Calculated properties

* amorphous Si35P30Zr19B16 oxide: DFT (r2SCAN) (remark: a learned potential made the glass) total dielectric constant (electronic + ionic) 6.04
* a-Ge₄₀S₇Te₅₃: DFT (r2SCAN) (remark: a learned potential made the glass) total dielectric constant (electronic + ionic) 26.1
* a-Si-H (40 at.% H, balance Si, ρ = 1.896 g/cm³): DFT (r2SCAN) (remark: a learned potential made the glass) total dielectric constant (electronic + ionic) 9.65
* amorphous Al56Mg29Sr15 oxynitride with 40% N: DFT (r2SCAN) (remark: a learned potential made the glass) total dielectric constant (electronic + ionic) 10.9
* amorphous Ga9Ge7Te84: DFT (r2SCAN) (remark: a learned potential made the glass) total dielectric constant (electronic + ionic) 30.0
* amorphous Zr83Hf17 oxide: DFT (r2SCAN) (remark: a learned potential made the glass) total dielectric constant (electronic + ionic) 22.8
* a-Pb₀.₅Ta₀.₅O₁.₇₅: DFT (r2SCAN) (remark: a learned potential made the glass) total dielectric constant (electronic + ionic) 22.4
* a-Si₀.₅₃B₀.₂₅Ti₀.₂₂O₁.₈₇₅: DFT (r2SCAN) (remark: a learned potential made the glass) total dielectric constant (electronic + ionic) 5.51
* a-In₀.₅₂Ga₀.₃₉Zn₀.₀₉O₁.₄₅₅: DFT (r2SCAN) (remark: a learned potential made the glass) total dielectric constant (electronic + ionic) 14.3
* a-Hf₀.₅₁Zr₀.₂₉Y₀.₁₂Ti₀.₀₈O₁.₉₄: DFT (r2SCAN) (remark: a learned potential made the glass) total dielectric constant (electronic + ionic) 21.4
* a-Si₀.₆₈Ge₀.₂₆P₀.₀₆O₂.₀₃: DFT (r2SCAN) (remark: a learned potential made the glass) total dielectric constant (electronic + ionic) 4.34
* a-In₀.₅₉Al₀.₃₂Zn₀.₀₉O₁.₄₅₅: DFT (r2SCAN) (remark: a learned potential made the glass) total dielectric constant (electronic + ionic) 14.3
* a-Hf₀.₄₁Zr₀.₃₂Al₀.₂₇O₁.₈₆₅: DFT (r2SCAN) (remark: a learned potential made the glass) total dielectric constant (electronic + ionic) 18.2
* a-Hf₀.₇₉Si₀.₂₁O₂: DFT (r2SCAN) (remark: a learned potential made the glass) total dielectric constant (electronic + ionic) 15.9
* a-In₀.₄₉Ga₀.₁₉Sn₀.₁₈Zn₀.₁₄O₁.₅₂: DFT (r2SCAN) (remark: a learned potential made the glass) total dielectric constant (electronic + ionic) 15.8
* a-Si₀.₇₅Y₀.₂₅O₁.₈₇₅: DFT (r2SCAN) (remark: a learned potential made the glass) total dielectric constant (electronic + ionic) 7.00
* a-Hf₀.₅₁Mg₀.₃₄Al₀.₁₅O₁.₅₈₅: DFT (r2SCAN) (remark: a learned potential made the glass) total dielectric constant (electronic + ionic) 15.9
* a-Al₀.₅₉Zr₀.₂₆Y₀.₁La₀.₀₅OxNy (N/(N+O) = 0.46): DFT (r2SCAN) (remark: a learned potential made the glass) total dielectric constant (electronic + ionic) 15.9
* a-Si₀.₇₆B₀.₁₂Zn₀.₁₂O₁.₈₂: DFT (r2SCAN) (remark: a learned potential made the glass) total dielectric constant (electronic + ionic) 4.40
* a-Si₀.₅Na₀.₂₃P₀.₂₁Ba₀.₀₆O₁.₇: DFT (r2SCAN) (remark: a learned potential made the glass) total dielectric constant (electronic + ionic) 5.27
* a-In₀.₆₃Mg₀.₂₆Sn₀.₁₁O₁.₄₂₅: DFT (r2SCAN) (remark: a learned potential made the glass) total dielectric constant (electronic + ionic) 14.4
* a-Al₀.₃₈Hf₀.₃₂Sc₀.₁₆Ta₀.₁₄O₁.₈: DFT (r2SCAN) (remark: a learned potential made the glass) total dielectric constant (electronic + ionic) 15.7
* amorphous Si50Hf40La10 oxide: DFT (r2SCAN) (remark: a learned potential made the glass) total dielectric constant (electronic + ionic) 10.2
* a-In₀.₉₄Zn₀.₀₆O₁.₄₇: DFT (r2SCAN) (remark: a learned potential made the glass) total dielectric constant (electronic + ionic) 16.0